Computed values

We ran rMS-RPBEl on Pt₂Au₃ (space group R-3m, No. 166) (P = 8 GPa) and found that its volume is 16 Å³/atom.
When Mn₃Pd₅ (space group P4/mmm, No. 123) (spin-unpolarized) is calculated with revTPSS, the density of states within about 0.4 eV of the Fermi level is 1.633 states/eV per atom.
When Rb2CuPo2 (space group Ibam) is calculated with PET-MAD-S 1.6 (machine-learned potential), the formation energy is -0.6 eV/atom.
When Mg₂SnSiN₄ (space group I-4, No. 82) is calculated with vdW-DF2, the electron effective mass is 0.26 m_e.
When Mg₂ZnO₃ (space group I4/mmm, No. 139) (biaxial ε_∥ = +0.5%, (100) plane) is calculated with LDA, the computed band gap is 2.2 eV.
We ran PBEsol on Co₂C (dicobalt carbide) (space group Pbcn, No. 60) and found that its formation energy is 0.0 eV/atom. Measurements on Co2C (orthorhombic, Pnnm) find a formation enthalpy of 0.0578 eV/atom (298 K).
When Sr2Cu2O5 (space group Pbam) (+2.4% uniaxial strain along [100], other dimensions held) is calculated with HSE06 (remark: doubtful), the computed band gap is 0.4 eV.
We ran LDA on NbRu₂In (space group Fm-3m, No. 225) and found that its density of states within about 0.2 eV of the Fermi level is 0.109 states/eV per atom.